Computed values

[DFT (r2SCAN)] (112)-oriented α-ThSi2-type lanthanum disilicide surface: specific surface energy = 0.76 J m-2
[hybrid DFT (HSE06)] HfMo6S14I4Br2Cl6 (space group C2/m): calculated energy gap = 2.31 eV
[DFT (r2SCAN)] LaGe3 (space group R-3m): formation energy from the elements = -0.47 eV/atom
[hybrid DFT (HSE06)] Ta4O9 (space group C2/c): net magnetic moment μ = 0.00 Bohr magnetons per atom